DFT results

Compound	Symmetry	Method	Maximum e33 over all directions [C m⁻²]	Largest longitudinal piezoelectric charge coefficient [pC/N]	max. piezo charge constant d (shear mode) [pC/N]	abs(dh) [pC/N]	Maximum longitudinal piezoelectric voltage coefficient g33* [mV m/N]	Maximum k_t² [%]
TiFeRuGe	F-43m	r2SCAN meta-GGA	0.11	0.4	0.8	0.0	0.9	0.0
CoMnCr2O6	R3	r²SCAN+U and HSE06	0.37	1.5	2.7	0.6	14.6	0.3
CuP3O9	Cc	r²SCAN and HSE06	0.18	1.4	2.2	0.9	22.9	0.3
Cu8Fe2O5(PO4)4	C2	r²SCAN+U and HSE06	0.19	1.5	2.8	1.0	14.0	0.2